Simulation summary

Compound & Case & Theory & Remark & Result \\
\hline
interstitial N at the (112)[1-10] symmetric tilt grain boundary in C11b MoSi2 & 2.44 solute atoms per nm² & r2SCAN + Landauer transport & this method missed its lab check on pure metals' clean boundaries; may not be converged; sensitive to the cell, as the crystal has few channels & change in specific resistance relative to the clean grain boundary 13.8 fΩ m²; specific resistance (resistance × area) 28.6 fΩ m²; R̄ 78.8 %; Landauer–Büttiker conductance per unit area 0.02753 ×10¹⁵ S/m² \\
F at the Σ11 (113)[1$\bar{1}$0] STGB in fcc Ir & substituting for Ir, 1.17 solute atoms per nm² & LAK + Landauer transport & the same calculation in r2SCAN missed its lab check on pure metals' clean boundaries & change in specific resistance relative to the clean grain boundary 0.084 fΩ m²; specific resistance (resistance × area) 0.384 fΩ m²; R̄ 43.4 %; Landauer–Büttiker conductance per unit area 1.133 ×10¹⁵ S/m² \\
Co-doped Σ5 (210)[001] symmetric tilt grain boundary in fcc Rh & substituting for Rh, 3.1 solute atoms per nm² & r2SCAN + Landauer transport & this method missed its lab check on pure metals' clean boundaries; what a magnetic solute adds depends strongly on the functional; may not be converged & change in specific resistance relative to the clean grain boundary 0.126 fΩ m²; specific resistance (resistance × area) 0.435 fΩ m²; R̄ 50.6 %; Landauer–Büttiker conductance per unit area 1.164 ×10¹⁵ S/m² \\
asymmetric coincidence-site-lattice GB in bcc Mo, Σ = 75, 52.2°, (3 $\bar{4}$ 0)/(2 $\bar{1}$1 10), with O interstitial & site ranked 104 of 142 from the most stable by a learned potential, 0.67 solute atoms per nm² & PBEsol + Landauer transport & the same calculation in r2SCAN missed its lab check on pure metals' clean boundaries & change in specific resistance relative to the clean grain boundary 0.040 fΩ m²; specific resistance (resistance × area) 0.946 fΩ m²; R̄ (incident from (3 $\bar{4}$ 0) grain) 53.8 %; R̄ (incident from (2 $\bar{1}$1 10) grain) 53.2 %; Landauer–Büttiker conductance per unit area 0.5654 ×10¹⁵ S/m² \\
interstitial C at the Σ7 (321)[-111] symmetric tilt grain boundary in CsCl-type NiAl & 3.26 solute atoms per nm² & r2SCAN + Landauer transport & this method missed its lab check on pure metals' clean boundaries; may not be converged & change in specific resistance relative to the clean grain boundary 0.103 fΩ m²; specific resistance (resistance × area) 0.842 fΩ m²; R̄ 46.9 %; Landauer–Büttiker conductance per unit area 0.5565 ×10¹⁵ S/m² \\
Ag at the Σ27 (115)[1-10] symmetric tilt grain boundary in fcc Cu & substituting for Cu, 1.0 solute atoms per nm² & r2SCAN + Landauer transport & this method missed its lab check on pure metals' clean boundaries; may depend on the cell's size; may not be converged; the boundary changed form in its last relaxation & change in specific resistance relative to the clean grain boundary 0.005 fΩ m²; specific resistance (resistance × area) 0.127 fΩ m²; R̄ 12.5 %; Landauer–Büttiker conductance per unit area 0.9881 ×10¹⁵ S/m² \\
Mn segregated to the Σ7 (21$\bar{3}$0)[0001] symmetric tilt GB in hexagonal close-packed Ru & substituting for Ru, 1.64 solute atoms per nm² & PBEsol + Landauer transport & the same calculation in r2SCAN missed its lab check on pure metals' clean boundaries; what a magnetic solute adds depends strongly on the functional; may not be converged & change in specific resistance relative to the clean grain boundary 0.108 fΩ m²; specific resistance (resistance × area) 0.687 fΩ m²; R̄ 50.1 %; Landauer–Büttiker conductance per unit area 0.7286 ×10¹⁵ S/m² \\
Co replacing Si at a (110) twin boundary in NiSi (MnP-type) & 1.47 solute atoms per nm² & PBEsol + Landauer transport & the same calculation in r2SCAN missed its lab check on pure metals' clean boundaries; the functionals differ widely on the added resistance; what a magnetic solute adds depends strongly on the functional; may not be converged & change in specific resistance relative to the clean grain boundary 0.26 fΩ m²; specific resistance (resistance × area) 1.41 fΩ m²; R̄ 46.6 %; Landauer–Büttiker conductance per unit area 0.3297 ×10¹⁵ S/m² \\